{"compound": "PbSn0.75Ti0.25O3/SrHfO3 on Ba0.5Pb0.5SnO3(001)", "method": "a dielectric-dependent hybrid + spin-orbit coupling", "VBO (first layer relative to the second layer) [eV]": 1.071, "calculated band gap E_g of the first layer [eV]": 3.370, "calculated band gap E_g of the second layer [eV]": 6.434}
{"compound": "PbSnₓTi₁₋ₓO₃ (x = 0.25)/BaZrₓTi₁₋ₓO₃ (x = 0.75) (substrate: BaSn₀.₅Ti₀.₅O₃(001))", "method": "a dielectric-dependent hybrid + spin-orbit coupling", "VBO (first layer relative to the second layer) [eV]": 1.266, "calculated band gap E_g of the first layer [eV]": 2.504, "calculated band gap E_g of the second layer [eV]": 4.385}
{"compound": "K₀.₅Na₀.₅Nb₀.₅Sb₀.₅O₃/SrHfO₃ (substrate: La₀.₅Y₀.₅ScO₃(001))", "method": "a dielectric-dependent hybrid + spin-orbit coupling", "VBO (first layer relative to the second layer) [eV]": 0.011, "calculated band gap E_g of the first layer [eV]": 4.564, "calculated band gap E_g of the second layer [eV]": 6.319}
{"compound": "β-Al₀.₅In₀.₂₅Ga₁.₂₅O₃/β-Al₀.₇₅In₀.₅Ga₀.₇₅O₃ (substrate: β-Al₀.₇₅In₀.₅Ga₀.₇₅O₃(2̄01))", "method": "a dielectric-dependent hybrid + spin-orbit coupling", "remark": "this method failed a lab check: barrier for holes", "VBO (first layer relative to the second layer) [eV]": -0.070}
{"compound": "SrSnO₃/SrₓCa₁₋ₓHfO₃ (x = 0.5) (substrate: SrSnO₃(001))", "method": "a dielectric-dependent hybrid + spin-orbit coupling", "VBO (first layer relative to the second layer) [eV]": -0.175, "calculated band gap E_g of the first layer [eV]": 4.281, "calculated band gap E_g of the second layer [eV]": 6.493}
{"compound": "MgS₁₋ₓSeₓ (x = 0.875)/InP (substrate: Ge₀.₈₇₅Sn₀.₁₂₅(110))", "method": "HSE06 + spin-orbit coupling", "VBO (first layer relative to the second layer) [eV]": -1.513, "calculated band gap E_g of the first layer [eV]": 3.571, "calculated band gap E_g of the second layer [eV]": 1.430}
{"compound": "Al0.1875Ga0.8125N/Al0.4375Ga0.5625N on GaN(0001)", "method": "HSE06 + spin-orbit coupling", "remark": "this method failed a lab check: barrier for holes", "VBO (first layer relative to the second layer) [eV]": 0.144}
{"compound": "ZnₓMg₁₋ₓS (x = 0.5)/GaAs₁₋ₓPₓ (x = 0.875) (substrate: GaAs₀.₁₂₅P₀.₈₇₅(110))", "method": "HSE06 + spin-orbit coupling", "VBO (first layer relative to the second layer) [eV]": -1.588, "calculated band gap E_g of the first layer [eV]": 3.889, "calculated band gap E_g of the second layer [eV]": 2.146}
{"compound": "β-(AlₓGa₁₋ₓ)₂O₃ (x = 0.125)/β-AlInₓGa₁₋ₓO₃ (x = 0.25) (substrate: β-AlIn₀.₂₅Ga₀.₇₅O₃(001))", "method": "a dielectric-dependent hybrid + spin-orbit coupling", "remark": "this method failed a lab check: barrier for holes", "VBO (first layer relative to the second layer) [eV]": 0.144}
{"compound": "K0.5Ag0.5NbO3/SrTiO3 on SrTiO3(001)", "method": "a dielectric-dependent hybrid + spin-orbit coupling", "VBO (first layer relative to the second layer) [eV]": 0.256, "calculated band gap E_g of the first layer [eV]": 2.588, "calculated band gap E_g of the second layer [eV]": 3.447}
{"compound": "Si0.09375Ge0.90625/In0.4375Ga0.5625As0.0625P0.9375 on Ge(110)", "method": "HSE06 + spin-orbit coupling", "VBO (first layer relative to the second layer) [eV]": 0.927, "calculated band gap E_g of the first layer [eV]": 0.749, "calculated band gap E_g of the second layer [eV]": 1.888}
{"compound": "BaSnₓTi₁₋ₓO₃ (x = 0.5)/LaScO₃ (substrate: KTaO₃(001))", "method": "a dielectric-dependent hybrid + spin-orbit coupling", "VBO (first layer relative to the second layer) [eV]": -0.306, "calculated band gap E_g of the first layer [eV]": 5.019, "calculated band gap E_g of the second layer [eV]": 6.200}
{"compound": "KNbO₃/CaHfO₃ (substrate: SrTiO₃(001))", "method": "a dielectric-dependent hybrid + spin-orbit coupling", "VBO (first layer relative to the second layer) [eV]": 0.203, "calculated band gap E_g of the first layer [eV]": 2.983, "calculated band gap E_g of the second layer [eV]": 6.712}
{"compound": "Ca0.5Pb0.5ZrO3/SrZr0.75Sn0.25O3 on Ca0.5Pb0.5ZrO3(001)", "method": "a dielectric-dependent hybrid + spin-orbit coupling", "VBO (first layer relative to the second layer) [eV]": 1.525, "calculated band gap E_g of the first layer [eV]": 4.344, "calculated band gap E_g of the second layer [eV]": 6.301}
{"compound": "ZnO/Mg0.0625Cd0.125Zn0.8125O on ZnO(10−10)", "method": "HSE06 + spin-orbit coupling", "remark": "this method failed a lab check: barrier for holes", "VBO (first layer relative to the second layer) [eV]": -0.029}
{"compound": "SrZrₓHf₁₋ₓO₃ (x = 0.25)/La₀.₅Bi₀.₅Sc₀.₅Lu₀.₅O₃ (substrate: PrScO₃(001))", "method": "a dielectric-dependent hybrid + spin-orbit coupling", "VBO (first layer relative to the second layer) [eV]": -1.224, "calculated band gap E_g of the first layer [eV]": 6.223, "calculated band gap E_g of the second layer [eV]": 3.900}